Computed values

1. Ge2SiSn in Fmm2, under biaxial strain of +1.5% in the (010) plane: SOGGA cell volume per atom 26.2 Å³ per atom
2. Cl6KPb2Tl in R3: HSE calculated lowest direct band-gap energy E_dir 3.839 eV
3. Li3CuCl4 in I-42m: HSE calculated lowest direct band-gap energy E_dir 4.608 eV
4. cubic CV: GGA-PBEsol (remark: without LO-TO splitting) top zone-centre optical mode 573 cm^-1
5. Mg4SeTe3 in Pm-3m: r²SCAN (remark: doubtful: the cell and its end members may not have kept one structure) alloy formation enthalpy from the Fm-3m parent compounds MgSe and MgTe 40.74 meV per atom
6. Au3RbSi in R3m, (11-20) biaxial strain, ε_∥ = +1.5%, ε_⊥ = 0: PET-OMat-S (machine-learned potential) (remark: without LO-TO splitting) top zone-centre optical mode 254 cm^-1
7. Ge4Mn in Im-3m: r²SCAN electronic DOS in a window of about ±0.4 eV centered on the Fermi energy 0.455 states/eV per atom, spin polarization near the Fermi level 13.45 %, frequency of the highest optical mode at Γ in the computed cell 303.7 cm^-1, largest local spin magnetic moment μ_spin 3.225 μ_B
8. K2MgSTe2Zn in Cm: r²SCAN a 13.95 angstrom, lattice parameter b 4.404 angstrom, lattice constant c 8.217 angstrom, crystallographic density D_x 3.502 g/cm³, average nearest-neighbor distance 2.677 angstrom, angle between the a and c axes of the conventional cell 121.2 degrees
9. YAuAgAl in F-43m: GGA-PBEsol stiffness matrix element C44 11.86 GPa, Drude ħω_p (rms average over x, y and z) 5.122 eV, mean ρ_0 × λ over crystal directions 14.04 10⁻¹⁶ Ω m², Voigt-Reuss-Hill Poisson ratio ν_VRH 0.440, longitudinal acoustic velocity (polycrystalline average) 3.666 km/s, v_t (polycrystal) 1.203 km/s
10. Ge2Sn3 in Imm2, at a pressure of 0.5 GPa: r²SCAN cell volume per atom 29.8 Å³ per atom
11. InSbSe2 in Cm: GGA-PBEsol (remark: doubtful: it relaxed to a cell whose proportions differ from the given one's by over 8%) bulk modulus K 35 GPa
12. CaCd4Se4Te in Cm: LDA electronic DOS in a window of about ±0.4 eV centered on the Fermi energy 0.294 states/eV per atom
13. GaAl3As2Sb2 in Cm: GGA-PBEsol bulk modulus K 61 GPa
14. GeMo3Nb3Sn in R3: r²SCAN formation enthalpy -0.23 eV per atom
15. Mg5SeTe4 in I-4m2: HSEsol calculated lowest direct band-gap energy E_dir 2.945 eV
16. AgC2N3 in Cmcm: evGW0@r2SCAN calculated energy gap 4.69 eV